Calculated properties

| Crystal | Symmetry | System | Theory | Result |
|---|---|---|---|---|
| InAl2As3 | P3m1, trigonal | - | r2SCAN | volume 24.6 Å³ per atom |
| LaSc2AlN4 | P2/m | on the lattice of YSc2AlN4 | r2SCAN | shear modulus (Hill average) 112.2 GPa; Young's modulus (Hill average) 292.6 GPa; Poisson's ratio (Hill average) 0.305; longitudinal speed of sound in a polycrystal 8.463 km/s; transverse speed of sound in a polycrystal 4.485 km/s |